[r²SCAN] rhombohedral Sc₃IrO₆ (space group R3̄): Vzz(Sc) = -2.89 ×10²¹ V/m², scandium electric field gradient (EFG) asymmetry parameter = 0.96, Sc quadrupolar coupling constant CQ (absolute value) = 15.4 MHz, max. NQR freq. (Sc) = 2.97 MHz